Simulation summary

monoclinic LaCuMnSe3 (No. 11) (at 300 K) was studied in r2SCAN, where its 50% thermal conductivity accumulation frequency equals 34 cm^-1 and its 90% thermal conductivity accumulation frequency equals 102 cm^-1.
monoclinic BaAl4O7 (No. 15) (at 300 K) was studied in r2SCAN, where its 50% thermal conductivity accumulation frequency equals 58 cm^-1 and its 90% thermal conductivity accumulation frequency equals 331 cm^-1.
Within r2SCAN, monoclinic Sr2GeAsN (No. 11) (at 300 K) is found to have a 50% thermal conductivity accumulation frequency of 49 cm^-1 and a 90% thermal conductivity accumulation frequency of 132 cm^-1.
Pd2Al (Pnma) (at 600 K) was studied in r2SCAN, where its 50% thermal conductivity accumulation frequency equals 60 cm^-1 and its 90% thermal conductivity accumulation frequency equals 140 cm^-1.